r2SCAN run on Hg₃Zn₅S₄Te₄ [#6], neutral interstitial Hg (Hgᵢ), supercell size: 32 atoms, reference: pure elements finished: energy of formation = 2.2 eV
AM05 run on BaAgAlGe2 [I-4m2], neutral Ge-on-Al antisite, 25-atom cell, from the pure elements (remark: doubtful: it includes the strain energy of another functional's geometry) finished: energy of formation = 0.3 eV
r2SCAN+SOC run on Zr₂TiAl₃ [#194], neutral Zr-on-Ti antisite (Zr(Ti)), supercell size: 36 atoms, reference: pure elements finished: energy of formation = 0.6 eV
WC run on CsKNa₂Te₂ [#99], neutral Cs monovacancy (V(Cs)), supercell size: 24 atoms, reference: pure elements (remark: doubtful: it includes the strain energy of another functional's geometry) finished: energy of formation = 3.2 eV